Calculated properties

- Ir3Zn2Si (Cmmm, no. 65): r²SCAN imaginary part of the interband dielectric function at 0.5 eV 24, imaginary part of the interband dielectric function at 0.75 eV 17, imaginary part of the interband dielectric function at 1 eV 14, imaginary part of the interband dielectric function at 1.25 eV 13, imaginary part of the interband dielectric function at 1.5 eV 15, imaginary part of the interband dielectric function at 2 eV 15
- Ni6GaGe (P4/mmm, no. 123): r²SCAN volume-normalized absorption cross section of a small nanosphere in water (400–700 nm) 17 μm²/μm³, volume-normalized absorption cross section of a small nanosphere in water (700–1350 nm) 2.5 μm²/μm³